Simulation summary

With optB88-vdW//rev-vdW-DF2, we obtain for the bond scission of adsorbed CHCHCCH2O that gives CCHCCH2O* and H* on ruthenium (10-11) (remark: the same calculation in rev-vdW-DF2 missed its lab check) an activation barrier relative to the adsorbed reactant of 0.80 eV.

Calculations on the reaction Mo(CH2CHCH2)3* → Mo(CH2CHCH2)2* + CH2CHCH2* on Mo(110) with RPBE//rev-vdW-DF2 yield an activation barrier relative to the adsorbed reactant of 0.09 eV.